missing oxygen atom in amorphous Ga-Zn oxide with an Ga-to-Zn atomic ratio of 1:5, structure 5, 150 atoms per cell by HSE06 (relaxed in HSE06) + transition-state theory with r2SCAN prefactors (remark: a learned potential made the glass; not checked against measurements) -> log10 of the diffusivity's Arrhenius prefactor in cm²/s (charge +2, 100 to 400 °C) -1.2
an O vacancy in amorphous In-Ga-Zn oxide (In:Ga:Zn = 1:3:6), 154-atom sample no. 8 by HSE06 (relaxed in HSE06) + transition-state theory with r2SCAN prefactors (remark: a learned potential made the glass; not checked against measurements) -> log10 of the diffusivity's Arrhenius prefactor in cm²/s (charge +2, 100 to 400 °C) -1.2
interstitial H in amorphous In-Ga-Zn-O with an In:Ga:Zn atomic ratio of 10:1:1, structure 6, 177 atoms per cell by HSE06 (relaxed in HSE06) + transition-state theory with r2SCAN prefactors (remark: a learned potential made the glass; the activation energy is too high, to judge by measurements) -> log10 of the diffusivity's Arrhenius prefactor in cm²/s (charge +1, 100 to 400 °C) -1.4
interstitial H in amorphous In-Ga-Zn-O with an In:Ga:Zn atomic ratio of 1:4:1, structure 7, 174 atoms per cell by HSE06 (relaxed in HSE06) + transition-state theory with r2SCAN prefactors (remark: a learned potential made the glass; the activation energy is too high, to judge by measurements) -> log10 of the diffusivity's Arrhenius prefactor in cm²/s (charge +1, 100 to 400 °C) -2.0